{"compound": "ordered GaTe₀.₅Se₀.₅", "space_group": "P6₃mc", "system": "freestanding sheet, 2 ML", "method": "LDA", "cleavage energy [J/m²]": 0.2}
{"compound": "WSSe", "system": "neutral missing S atom in a sheet, 36 atoms per supercell", "method": "LDA", "remark": "doubtful", "conduction band minimum below the vacuum level [eV]": 4.1}
{"compound": "ZnGePAs", "space_group": "R3m", "method": "PBE", "electronic DOS in a window of about ±0.2 eV centered on the Fermi energy [states/eV per atom]": 0.232, "average Fermi velocity [10⁵ m/s]": 4.213}
{"compound": "TiMo5", "space_group": "P4/mmm", "system": "(101) surface, 6.0 Å film", "method": "LDA", "electronic DOS in a window of about ±0.2 eV centered on the Fermi energy [states/eV per atom]": 1.139}
{"compound": "Y₂ScAlO₆", "space_group": "P6̄m2", "system": "(112̄0)-oriented surface, 7.0 Å thick film", "method": "MACE-MPA-0 (machine-learned potential)", "surface energy [J/m²]": 0.9}
{"compound": "RhPt", "space_group": "P4/mmm", "method": "PBE", "formation energy per atom [eV per atom]": 0.0}
{"compound": "CoAl", "space_group": "C2/m", "method": "PBEsol", "electronic DOS in a window of about ±0.4 eV centered on the Fermi energy [states/eV per atom]": 0.771, "DOS spin polarization near EF [%]": -19.12, "maximum local spin moment [Bohr magnetons]": 0.480}
{"compound": "CdI2-type HfS₂", "system": "freestanding sheet, 3 ML", "method": "HSE06@PBE", "ionization potential [eV]": 6.9}
{"compound": "NaBiO₂", "space_group": "P2₁/m", "system": "(001)-oriented surface, 19.4 Å thick film", "method": "r2SCAN", "remark": "doubtful: the cells may differ in a second way, such as a distortion that only some of them made, so their differences needn't come from the stated change", "surface energy [J/m²]": -0.6}
{"compound": "MoReSe₄", "space_group": "C2/m", "system": "freestanding sheet, 2 ML", "method": "PBE", "electronic DOS in a window of about ±0.2 eV centered on the Fermi energy [states/eV per atom]": 0.448}
{"compound": "Nb", "space_group": "Im-3m", "method": "optB88-vdW", "electronic DOS in a window of about ±0.2 eV centered on the Fermi energy [states/eV per atom]": 1.474, "average Fermi velocity [10⁵ m/s]": 5.761}
{"compound": "HfSeTe", "space_group": "P3m1", "method": "vdW-DF2", "electronic DOS in a window of about ±0.2 eV centered on the Fermi energy [states/eV per atom]": 0.182, "average Fermi velocity [10⁵ m/s]": 3.858}